Computed values

Crystal & Space group & Case & Theory & Remark & EA [eV] \\
\hline
BaCaCdAsBi & Cmc21 & (010) surface, 9.3 Å film & SCAN+rVV10 & - & 2.2 \\
Ag₂BeI₄ (1 0 1) & I-42m, #121 & 16.7 Å film & HISS & - & 2.9 \\
RbAlO₂ (rubidium aluminate) & I-42d, #122 & (1 1 0)-oriented surface, 15.8 Å film & rMS-RPBEl & - & 1.0 \\
AgSe₂Y (11-20) & P-3m1, #164 & 12.1 Å film & r²SCAN & - & 3.6 \\
K₂OsBr₆ (dipotassium hexabromoosmate) & C2/m, #12 & (0 0 1)-oriented surface, 11.9 Å film & r²SCAN & - & 5.0 \\
ordered Mg₀.₂₅Cd₀.₇₅S₀.₅Se₀.₅ (11-20) & R3m, #160 & 6.3 Å film & AM05 & - & 3.6 \\
Mg2SeTe & P3m1 & (11-20) surface, 13.2 Å film & PBEsol+D3(BJ) & - & 3.5 \\
MgSnSi2O6 & - & neutral Mg-on-Si antisite in a sheet, 30-atom cell & r²SCAN & doubtful & 4.3 \\
Cs₂NaO₄V (0 1 0) & P2₁/m, #11 & 6.1 Å film & HSE03+SOC & - & 0.9 \\
As₂Mg & - & (001) film, about 8 Å thick, with Sb for the outermost As & HISS & - & 3.2 \\
CdKO₂Rb (1 1 0) & I4mm, #107 & 8.5 Å film & r²SCAN & - & 2.0 \\
BiNaRbTl & - & (11-20) film, about 11 Å thick (on the ordered crystal's own axes), with K for the outermost Na & PBEsol & - & 1.9 \\
Hg₃STe₂ (1 0 0) & Imm2, #44 & 6.7 Å film & PBEsol & - & 4.3 \\
As₂S₂Se & P2₁/c, #14 & sheet, 1 layer & rVV10 & - & 3.8 \\
ordered In₀.₂₅Ga₀.₇₅Se & - & sheet & HISS & doubtful & 3.7 \\
Ga₂InP₂Sb (0 1 0) & Cm, #8 & 6.2 Å film & r²SCAN+D4+SOC & - & 4.7 \\